With ωB97M-V/C-PCM//B3LYP-D4, we obtain for the combined attack of H3PO4 and H3O⁺ on a Si(OSiH3)2(OH)-OH cluster representing SiO2 with Si–O bond rupture in aqueous medium (3 extra explicit H2O, [preassociated etchant] = 1 M, associative mechanism) (remark: this method missed its lab check; the change with temperature is unreliable) a base-10 logarithm of the per-bond Eyring rate in s⁻¹ at 80 °C and a pre-associated etchant concentration of 1 mol L⁻¹ of 1.3 and a base-10 logarithm of the per-bond Eyring rate in s⁻¹ at 160 °C and a pre-associated etchant concentration of 1 mol L⁻¹ of 1.4.

Calculations on an In atom (neighbours O at 2.03, 2.06, 2.18, 2.19 and 2.58 Å; nearest metal In at 3.18 Å; 2.13 Å from the defect) at an O vacancy with one H 3.6 Å away (charge 0; as H on metal; the missing O was bonded to 1 In, 1 Ga and 1 Zn; the metals nearest to the vacant site are In at 1.9 Å, In at 2.0 Å, In at 2.1 Å, In at 3.3 Å and In at 3.8 Å) in amorphous phase of In-Ga-Zn-O with 2:1:2 cation stoichiometry with LAK on r2SCAN geometries (remark: a learned potential made the glass; this form is never the stable one in HSE06) yield a spin-up minus spin-down s-electron count in the atomic PAW sphere of 0.005 electrons, a p-orbital spin population in the atom's PAW sphere of 0.005 electrons and a d spin density integrated over the atom's PAW sphere of 0.004 electrons.

Calculations on the B step (close-packed, with a triangular microfacet) on the (111) surface of Pt (space group Fm-3m) (unreconstructed, one layer high, from the vicinal (331) surface with terraces 5.6 Å wide) with LDA on rescaled PBEsol geometries (remark: such dipoles came out smaller than the few measured ones) yield an electric dipole moment of one repeat length of step (positive for work function change ΔΦ < 0) of 0.128 D.

With r2SCAN ΔSCF, we obtain for Be on B's site next to N on B's site in h-BN (space group P63/mmc) (at the measured lattice, charge -1, atom: N with 3 N at 1.42 to 1.50 Å, part of the defect) (remark: such values missed their lab check) a N 1s BE shift vs. pristine crystal of 2.31 eV, an initial-state term of ΔE_B(N 1s) (defective minus perfect crystal) of 2.58 eV and a screening contribution to the N 1s binding-energy shift with respect to the pristine crystal of -0.27 eV.

Calculations on Ca on Hf's site next to interstitial F in monoclinic HfO2 (space group P21/c) (charge -3, atom: O with 3 Hf at 1.98 to 2.87 Å, 1 Ca at 2.32 Å, 1 F at 2.37 Å and 1 O at 2.41 Å, 2.3 Å from the defect) with PBEsol ΔSCF on r2SCAN geometries (remark: such values missed their lab check) yield an O 1s BE shift referenced to the same crystallographic site in the pristine host of -1.43 eV and an O 1s XPS chemical shift vs. the mean of all oxygen sites in the defect-free crystal of -1.66 eV.

With HISS, we obtain for an In vacancy near the interface of pseudomorphic In0.5Ga0.5As on InP(001) (2.2 Å into the In0.5Ga0.5As from interface 1, at a site bonded to 4 As) (remark: one site in one model; the defect moves or rebonds away from this site; not converged with the cell's size; the same calculation in HSE06 missed its lab check) a Hubbard U of the defect level, U_eff, with q = +1 as the middle charge state of 1.16 eV.

With r2SCAN+rVV10, we obtain for EtOH adsorbed on Ge(110), with one H on each top Ge atom (molecularly adsorbed at 0.74 per nm²) a smallest interatomic distance between non-bonded adsorbate O and surface Ge atoms of 3.33 Å.

With r2SCAN+rVV10, we obtain for a neutral N atom on As's site in clean β2(2×4) reconstruction of GaAs(001) (2.55 nm² supercell) an average N–host bond length in the topmost atomic layer of 1.91 Å, a mean length of the N atom's bonds to the host (in the third atomic layer (a fourfold site)) of 2.02 Å, a mean length of the N atom's bonds to the host (in the third atomic layer (a threefold site next to one anion)) of 1.91 Å, a d̄_N-host, fifth atomic layer of 2.04 Å and a mean length of the N atom's bonds to the host (in the seventh atomic layer) of 2.05 Å.

With DD-RSH-CAM, we obtain for Mn_{i} in zircon-type ZrSiO4 (remark: a lower state may be missing; less sure for a partly filled d or f shell; this method missed its lab check) a (+1/0) charge transition level above the VBM of 6.09 eV and a (+1/0) charge transition level below the CBM of 1.91 eV.

Calculations on Sb migration by the vacancy mechanism in RuAl (space group Pm-3m) (on Al's site, paired with a vacancy of Al) with DFT-r2SCAN (remark: a structure wasn't relaxed in its final electronic state) yield a QTAIM (Bader) net atomic charge of Sb at the saddle point of 0.66 e, a local magnetic moment on Sb in the transition state of 0 μB, a saddle-point relaxation volume of 8.2 Å³ and a shortest Sb-Ru interatomic distance at the saddle point of 2.42 Å.

With LAK ΔSCF on r2SCAN geometries, we obtain for a Zn atom (neighbours O at 1.92, 1.97, 1.97 and 2.04 Å; nearest metal Zn at 2.67 Å; 3.81 Å from the defect) at interstitial H (charge +1; as a hydroxyl; nearest metals Ga at 2.4 Å, In at 2.6 Å, Zn at 2.9 Å, In at 3.1 Å and In at 3.2 Å) in amorphous phase of In-Ga-Zn-O with 5:1:6 cation stoichiometry (remark: not checked against measurements; a learned potential made the glass; without the cell's charged background, about 0.2 eV higher per unit of positive charge) a Zn 2p BE shift vs. mean Zn BE of the defect-free film of 0.06 eV.

Calculations on an O atom (bonded to 1 Ga and 3 Zn at 1.84 to 2.10 Å) in amorphous Ga-Zn oxide (Ga:Zn = 2:1) (defect-free, quenched sample 6) with HSE06 on r2SCAN geometries (remark: such values missed their lab check; a learned potential made the glass) yield a C_Q(¹⁷O) of -2.77 MHz.